Relaxed structures from a DFT study of Mn on Al's site in InAlP2 (P-4m2)

They can include metastable forms and reference structures, such as a clean host or a free molecule. Learned potentials proposed many of the starting structures, and made any amorphous part.

A periodic cell (Al11In12MnP24, net moment 4 μB), relaxed in HSE06 with forces of up to 0.11 eV/Å left:
48
Lattice="-4.0164 -8.0328 -5.6938 4.0164 -8.0328 5.6938 -8.0328 4.0164 5.6938" pbc="T T T"
In -4.024 -8.013 -5.658
Al -6.107 -6.023 -2.832
P -2.014 -8.108 -1.624
P -6.034 -8.043 -1.556
P -2.024 -3.941 -1.616
P -2.005 -12.082 -1.532
P -6.05 -4.009 -1.544
In -0.001 -12.057 0.033
In -8.023 -8.04 0.011
In -4.003 -8.039 -0.04
In -8.027 -4.002 0.05
In -4.012 -4.017 -0.037
P -4.028 -10.03 1.543
P -0.018 -10.021 1.538
P -4.01 -6.031 1.514
P -0.006 -6.029 1.512
P -3.972 -2.014 1.52
P 0.011 -2.026 1.531
P -0.083 -14.05 1.616
P -8.01 -6.038 1.556
P -7.956 -2.006 1.619
Al -2.023 -10.035 2.846
Al 1.99 -9.966 2.839
Al -10.031 -6.1 2.828
Al -2.009 -6.029 2.825
Mn -10.044 -2.006 2.836
Al -1.985 -2.015 2.835
Al -6.022 -10.036 2.874
Al -6 -6.037 2.853
Al -5.94 -2.008 2.855
P -2.025 -8.03 4.145
P -6.002 -4.022 4.142
P -2.002 -4.023 4.129
P -6.025 -12.038 4.187
P -6.015 -8.034 4.182
P 2.007 -7.992 4.161
P -6.013 0 4.154
In -8.044 -4.019 5.644
In -8.058 0 5.649
In -4.007 -8.033 5.742
In -0.012 -8.024 5.69
In -3.997 -4.016 5.695
In -0.006 -4.011 5.696
P -0.053 -6.017 7.237
P -4.007 -2.013 7.25
P -4.025 -6.005 7.257
Al -6.03 -2.007 8.522
Al -2.029 -6.012 8.571

A periodic cell (Al11In12MnP24, charge -1, net moment 5 μB), relaxed in HSE06:
48
Lattice="-4.0164 -8.0328 -5.6938 4.0164 -8.0328 5.6938 -8.0328 4.0164 5.6938" pbc="T T T"
Al -6.051 -6.031 -2.879
Al -1.998 -10.054 -2.821
P -2.02 -12.069 -1.56
P -6.016 -4.031 -1.566
P -2.006 -8.102 -1.521
P -6.019 -8.028 -1.545
P -2.009 -3.949 -1.525
In -0.023 -12.065 0.005
In -0.015 -8.061 -0.004
In -8.027 -8.023 0.001
In -3.996 -8.049 0.001
In -8.004 -3.999 0.004
In -4.001 -3.994 -0.009
In -0.02 -3.985 -0.003
P -0.074 -14.056 1.522
P -4.016 -6.019 1.537
P -0.002 -6.022 1.518
P -7.957 -2.007 1.523
P 0.004 -10.055 1.555
P -4.032 -10.05 1.563
P -8.026 -6.019 1.552
P -3.989 -1.997 1.556
P 0.023 -1.993 1.558
Al -2.006 -10.049 2.845
Al -2.001 -6.019 2.827
Al 1.994 -6.025 2.831
Mn -10.04 -2.011 2.844
Al -5.999 -2 2.829
Al -1.983 -1.998 2.846
Al -6.034 -10.047 2.866
Al 1.999 -10.028 2.872
Al -6.016 -6.026 2.853
P -2.003 -8.024 4.124
P 1.995 -8.013 4.132
P -6.024 -4.011 4.144
P -2.007 -4.014 4.139
P -6.032 -12.049 4.17
P -6.026 -8.034 4.158
P -6.028 0.001 4.155
In -3.994 -8.047 5.698
In -0.003 -8.031 5.69
In 3.988 -8.015 5.702
In -4.016 -4.022 5.693
In 0 -4.018 5.696
P -4.031 -6.025 7.242
P -0.046 -6.025 7.242
P -4.018 -2.007 7.238
Al -2.035 -6.02 8.557

A periodic cell (Al11In12MnP24, charge +4), relaxed in HSE06 with forces of up to 0.11 eV/Å left:
48
Lattice="-4.0164 -8.0328 -5.6938 4.0164 -8.0328 5.6938 -8.0328 4.0164 5.6938" pbc="T T T"
P -3.843 -6.039 -3.943
Al -6.054 -6 -2.778
Mn -2.016 -6.025 -2.818
P -2.005 -7.9 -1.689
P -2.029 -4.177 -1.671
P -6.015 -8.049 -1.574
P -2.009 -12.043 -1.524
P -6.034 -3.978 -1.527
In -4.04 -8.028 -0.019
In -8.067 -4.056 -0.013
In -4.049 -4.067 0.016
P -3.988 -10.029 1.522
P -4.012 -6.058 1.548
P -4.039 -2.031 1.522
P -0.006 -10.041 1.566
P -8.041 -6.018 1.555
P -0.011 -6.04 1.574
P -0.031 -2.023 1.555
P -8.24 -1.98 1.727
Al -5.999 -10.027 2.81
Al -2.02 -10.023 2.849
Al -10.051 -6.044 2.814
Al -6.022 -6.044 2.834
Al -2.044 -2.03 2.844
Al -2.027 -6.029 2.861
Al -6.003 -2.014 2.883
P -6.016 -12.013 4.128
P -6.025 -8.052 4.135
P -6.048 -4.039 4.121
P -6.032 0.02 4.115
P -2 -8.043 4.177
P 2.016 -8.02 4.167
P -2.013 -4.027 4.154
In -4.032 -7.978 5.647
In -8.01 -7.986 5.66
In 0.011 -8.028 5.7
In -8.021 -3.989 5.679
In -4.025 -3.993 5.66
In -0.006 -4.013 5.686
In -8 -0.028 5.685
In -4.018 0.004 5.664
In -7.994 3.983 5.671
P 0.04 -6.022 7.245
P -4.009 -2.002 7.236
P -3.994 -6.027 7.27
Al -6.013 -5.982 8.518
Al -1.962 -5.999 8.539
Al -6.005 -1.99 8.543

A periodic cell (Al11In12MnP24, charge +4, net moment 2 μB), relaxed in HSE06:
48
Lattice="-4.0164 -8.0328 -5.6938 4.0164 -8.0328 5.6938 -8.0328 4.0164 5.6938" pbc="T T T"
Al -6.062 -6.014 -2.788
Mn -2.005 -6.025 -2.801
P -2.024 -8.09 -1.622
P -6.048 -8.046 -1.554
P -2.008 -3.958 -1.62
P -2.004 -12.077 -1.542
P -6.038 -3.99 -1.525
In -4.036 -8.037 -0.042
In -8.055 -4.029 0.003
In -4.022 -4.03 -0.026
P -0.022 -10.04 1.549
P -0.007 -6.03 1.544
P -4.012 -10.044 1.561
P -8.025 -6.031 1.565
P -4.003 -6.039 1.552
P -8.017 -1.988 1.646
P -4.009 -2.007 1.551
P -0.022 -2.012 1.552
P -0.002 -14.048 1.652
Al -10.051 -6.095 2.809
Al -6.015 -6.035 2.848
Al -1.998 -6.033 2.843
Al -6.024 -10.035 2.854
Al -2.012 -10.032 2.852
Al -5.969 -2.012 2.912
Al -2.009 -2.021 2.852
P -6.019 -8.037 4.146
P -6.023 -4.04 4.137
P -2.018 -4.028 4.135
P -6.015 0.016 4.139
P -6.016 -12.032 4.153
P -2.017 -8.038 4.157
P 2.014 -8.006 4.158
In -0.009 -4.014 5.644
In -8.018 -8.012 5.665
In -4.027 -7.994 5.668
In -0.004 -8.022 5.661
In -8.03 -4.003 5.658
In -4.011 -4.002 5.664
In -8.025 -0.014 5.666
In -4.021 -0.014 5.691
P -4.005 -6.009 7.262
P 0.003 -6.011 7.263
P -4.011 -2.017 7.264
Al -6.033 -5.953 8.504
Al -6.03 -2.012 8.524
Al -2.001 -6.011 8.561
In -4.001 -4.033 11.366

A periodic cell (Al11In12MnP24, charge +2, net moment 2 μB), relaxed in DD-RSH-CAM:
48
Lattice="-4.0164 -8.0328 -5.6938 4.0164 -8.0328 5.6938 -8.0328 4.0164 5.6938" pbc="T T T"
Al -6.101 -6.025 -2.825
P -2.029 -12.076 -1.552
P -2.034 -8.136 -1.552
P -6.04 -8.034 -1.559
P -6.027 -4.01 -1.561
P -2.021 -3.91 -1.559
In -8.028 -8.042 0.021
In -4.046 -8.045 0.011
In -8.033 -4.031 0.027
In -4.044 -4.019 0.018
P -4.011 -6.032 1.538
P -0.007 -6.027 1.546
P -7.909 -1.994 1.547
P -3.983 -2.002 1.545
P -0.105 -14.053 1.554
P -4.024 -10.049 1.563
P -0.022 -10.042 1.556
P -8.013 -6.035 1.563
P -0.007 -2.004 1.564
Al -10.028 -6.086 2.812
Al -2.015 -6.021 2.84
Mn -10.033 -2.011 2.83
Al -6.021 -10.037 2.863
Al -2.029 -10.03 2.853
Al -6.008 -6.034 2.85
Al -5.948 -2.01 2.888
Al -2.002 -2.013 2.868
P -2.002 -8.027 4.13
P 1.992 -8.005 4.139
P -6.009 -4.031 4.136
P -2.011 -4.023 4.129
P -6.012 0.003 4.145
P -6.011 -12.047 4.153
P -6.014 -8.034 4.155
In -8.033 -8.013 5.665
In -4.005 -8 5.7
In -0.01 -8.026 5.7
In -8.016 -4.011 5.664
In -4.001 -4.004 5.7
In -0.016 -4.01 5.699
In -8.023 0.001 5.676
P -0.039 -6.019 7.234
P -4.01 -6.007 7.252
P -4.003 -2.01 7.264
Al -6.024 -5.96 8.497
Al -6.02 -2.007 8.506
Al -2.016 -6.023 8.559
In -4.014 -4.036 11.362

A periodic cell (Al11In12MnP24, charge +1, net moment 3 μB), relaxed in DD-RSH-CAM:
48
Lattice="-4.0164 -8.0328 -5.6938 4.0164 -8.0328 5.6938 -8.0328 4.0164 5.6938" pbc="T T T"
Al -6.122 -6.03 -2.848
P -6.032 -8.041 -1.567
P -6.044 -4.022 -1.563
P -2.021 -12.073 -1.549
P -2.022 -8.143 -1.529
P -2.017 -3.904 -1.535
In -8.022 -8.034 0.011
In -4.041 -8.05 -0.002
In -8.025 -4.004 0.033
In -4.045 -4.02 -0.004
P -0.022 -10.048 1.549
P -4.021 -6.033 1.533
P 0.007 -6.03 1.534
P -3.961 -2.006 1.541
P 0.018 -2.001 1.55
P -0.122 -14.054 1.577
P -4.03 -10.046 1.57
P -8.008 -6.026 1.563
P -7.907 -1.99 1.585
Al -10.021 -6.082 2.813
Al -2.011 -6.024 2.822
Mn -10.042 -2.009 2.805
Al -1.981 -2.02 2.848
Al -6.027 -10.04 2.877
Al -2.026 -10.037 2.856
Al -6.007 -6.028 2.859
Al -5.931 -1.999 2.859
P -2.014 -8.023 4.123
P 1.992 -8.012 4.137
P -5.998 -4.014 4.139
P -2.002 -4.028 4.122
P -6.019 -12.042 4.176
P -6.013 -8.033 4.164
P -6.012 0.007 4.151
In -8.037 -8.033 5.677
In -4 -8.021 5.709
In -0.017 -8.03 5.69
In 4.004 -8.029 5.68
In -8.016 -4.019 5.659
In -3.993 -4.008 5.699
In -0.015 -4.012 5.701
In -8.026 0.003 5.671
P -0.069 -6.022 7.239
P -4.024 -6.011 7.252
P -4.005 -2.004 7.261
Al -6.034 -5.968 8.5
Al -6.018 -2.009 8.516
Al -2.037 -6.014 8.566

A periodic cell (Al11In12MnP24, net moment 4 μB), relaxed in DD-RSH-CAM with forces of up to 0.18 eV/Å left:
48
Lattice="-4.0164 -8.0328 -5.6938 4.0164 -8.0328 5.6938 -8.0328 4.0164 5.6938" pbc="T T T"
Al -6.081 -6.035 -2.872
P -2.016 -12.047 -1.559
P -6.032 -8.034 -1.559
P -6.014 -4.038 -1.584
P -2.006 -8.159 -1.492
P -2.027 -3.918 -1.497
In -4.043 -8.025 0.009
In -7.994 -4.009 -0.014
In -4.021 -3.978 0.008
In -0.017 -3.978 -0.006
P -0.117 -14.094 1.525
P -8.005 -6.024 1.543
P -4.012 -6.014 1.544
P 0.002 -6.006 1.533
P -7.914 -2.045 1.534
P -0.013 -10.056 1.56
P -4.036 -10.045 1.562
P -3.974 -1.989 1.574
P 0.022 -1.984 1.554
Al -10.02 -6.055 2.808
Al -2.002 -6.031 2.831
Mn -10.037 -1.993 2.84
Al -5.968 -1.987 2.838
Al -1.974 -2.009 2.847
Al -6.036 -10.047 2.872
Al -2.026 -10.047 2.851
Al 1.989 -10.016 2.878
Al -6.009 -6.028 2.851
P -2.013 -8.033 4.124
P 1.974 -7.996 4.113
P -6.001 -4.008 4.13
P -2.004 -4.025 4.127
P -6.031 0.007 4.148
P -6.027 -12.048 4.161
P -6.012 -8.035 4.158
In -8.031 -8.049 5.689
In -3.999 -8.043 5.718
In -0.013 -8.034 5.695
In 3.978 -8.032 5.665
In -7.992 -4.01 5.688
In -4.002 -4.026 5.701
In -0.01 -4.019 5.698
In -4.018 -0.004 5.693
P -0.058 -6.021 7.246
P -4.011 -2.008 7.25
P -4.042 -6.027 7.265
Al -6.027 -1.997 8.521
Al -2.038 -6.018 8.559

A periodic cell (Al11In12MnP24, charge -1, net moment 5 μB), relaxed in DD-RSH-CAM:
48
Lattice="-4.0164 -8.0328 -5.6938 4.0164 -8.0328 5.6938 -8.0328 4.0164 5.6938" pbc="T T T"
Al -6.065 -6.032 -2.882
Al -1.996 -10.066 -2.819
P -2.024 -12.076 -1.565
P -6.014 -4.034 -1.575
P -2.006 -8.132 -1.506
P -6.02 -8.026 -1.55
P -2.009 -3.92 -1.511
In -0.028 -12.059 -0.002
In -4.002 -8.055 0.009
In -0.008 -8.066 0.002
In -8.027 -8.024 0.001
In -7.999 -4.006 -0.003
In -4.007 -3.989 -0.002
In -0.014 -3.98 0.003
P -0.103 -14.056 1.507
P -4.018 -6.019 1.543
P -0.003 -6.022 1.521
P -7.927 -2.006 1.509
P -4.033 -10.054 1.574
P 0.006 -10.057 1.563
P -8.025 -6.021 1.557
P -3.98 -1.993 1.563
P 0.026 -1.991 1.567
Al -2.006 -10.05 2.845
Al -2.001 -6.017 2.825
Al 1.993 -6.025 2.826
Mn -10.04 -2.011 2.844
Al -5.987 -2 2.83
Al -1.978 -1.997 2.85
Al -6.035 -10.047 2.869
Al 2 -10.016 2.874
Al -6.017 -6.025 2.853
P -1.998 -8.023 4.113
P 1.992 -8.005 4.127
P -6.021 -4.01 4.139
P -2.006 -4.014 4.133
P -6.032 -12.05 4.165
P -6.026 -8.033 4.152
P -6.026 0.001 4.15
In -3.988 -8.041 5.69
In -0.004 -8.03 5.69
In 3.983 -8.021 5.696
In -4.014 -4.021 5.692
In -0.001 -4.018 5.697
P -4.033 -6.023 7.246
P -0.057 -6.025 7.244
P -4.017 -2.008 7.243
Al -2.04 -6.021 8.559

A periodic cell (Al11In12MnP24, charge +4), relaxed in DD-RSH-CAM with forces of up to 0.17 eV/Å left:
48
Lattice="-4.0164 -8.0328 -5.6938 4.0164 -8.0328 5.6938 -8.0328 4.0164 5.6938" pbc="T T T"
P -3.977 -6.008 -3.976
Al -6.06 -6.002 -2.804
Mn -2.003 -6.036 -2.776
P -6.03 -8.058 -1.563
P -2.015 -8.058 -1.639
P -2.021 -4.005 -1.64
P -2 -12.074 -1.534
P -6.062 -3.997 -1.511
In -4.01 -8.056 -0.065
In -4.011 -4.047 -0.057
In -8.067 -3.972 0.043
P 0.022 -6.034 1.533
P 0.002 -2.015 1.542
P -4.012 -10.044 1.581
P -0.01 -10.044 1.569
P -8.02 -6.022 1.563
P -3.998 -6.044 1.551
P -4.004 -2.026 1.553
P -8.076 -1.959 1.699
Al -10.035 -6.088 2.822
Al -6.01 -6.043 2.83
Al -1.987 -6.045 2.819
Al -1.995 -2.021 2.823
Al -6.028 -10.038 2.853
Al -2.011 -10.044 2.861
Al -5.991 -1.993 2.851
P -6.022 -4.028 4.116
P -2.015 -4.032 4.12
P -6.016 0.009 4.138
P -6.025 -12.02 4.17
P -6.022 -8.034 4.153
P -2.022 -8.03 4.151
P 2.014 -7.997 4.169
In -8.043 -4.02 5.622
In -4.019 -3.998 5.646
In -0.016 -4.023 5.646
In -8.051 -0.019 5.625
In -8.029 -12.028 5.696
In -8.026 -8.049 5.678
In -4.026 -8.016 5.682
In -0.01 -8.028 5.661
In -4.013 0.003 5.667
P -4.017 -6 7.275
P -0.016 -6.022 7.295
P -4.005 -2.003 7.259
Al -6.028 -5.966 8.531
Al -6.018 -2.012 8.532
Al -2.021 -5.999 8.565

A periodic cell (Al11In12MnP24, charge +4, net moment 2 μB), relaxed in DD-RSH-CAM:
48
Lattice="-4.0164 -8.0328 -5.6938 4.0164 -8.0328 5.6938 -8.0328 4.0164 5.6938" pbc="T T T"
Al -6.087 -6.021 -2.809
Mn -1.997 -6.025 -2.826
P -2.014 -12.087 -1.553
P -2.026 -8.148 -1.577
P -6.048 -8.042 -1.555
P -2.009 -3.9 -1.578
P -6.033 -4.003 -1.544
In -4.037 -8.052 -0.032
In -8.04 -4.026 0.006
In -4.03 -4.024 -0.017
P -0.002 -6.026 1.544
P -0.083 -14.054 1.6
P -4.022 -10.056 1.583
P -0.025 -10.047 1.556
P -8.019 -6.035 1.575
P -4.009 -6.042 1.554
P -7.923 -1.982 1.59
P -3.983 -1.997 1.559
P -0.011 -2.003 1.568
Al -10.044 -6.103 2.821
Al -1.998 -6.029 2.827
Al -6.024 -10.038 2.879
Al -2.013 -10.035 2.853
Al -6.012 -6.033 2.853
Al -5.942 -2.006 2.903
Al -1.994 -2.016 2.861
P -2.011 -8.029 4.133
P 2.003 -8 4.143
P -6.02 -4.033 4.13
P -2.018 -4.031 4.124
P -6.015 0.014 4.142
P -6.018 -12.04 4.162
P -6.019 -8.031 4.151
In -0.013 -4.013 5.647
In -8.031 -8.021 5.664
In -4.011 -7.996 5.664
In -0.009 -8.021 5.66
In -8.025 -4.011 5.659
In -4.01 -4 5.659
In -8.028 0.002 5.669
In -4.02 -0.012 5.691
P -4.012 -6.003 7.268
P -0.03 -6.011 7.263
P -4.003 -2.018 7.279
Al -6.04 -5.946 8.509
Al -6.031 -2.012 8.517
Al -2.016 -6.013 8.572
In -4.018 -4.027 11.366
